Simulation summary

compound, symmetry, system, theory, "interatomic distance d_Si–O from the defect Si, averaged over 3 adjacent O atoms [angstrom]", d(N–O) at the defect [angstrom]
cubic Y2O3, Ia-3, "N on O's site next to Si on Y's site, charge +2, C1 symmetry", RPBE at r²SCAN's lattice, 1.691, 1.613